Calculated properties

Q: What does WC+SOC give for ordered AlP0.5Sb0.5 [R-3m]?
A: The Fermi-level density of states is 0.369 states/eV per atom.

Q: What does GGA-PBE give for Ba2TiMnO6 [P4/mmm] (remark: not the ground state)?
A: The Fermi-level density of states is 0.086 states/eV per atom, the degree of spin polarisation around EF is 100 % and the maximum local spin moment is 2.408 μ_B.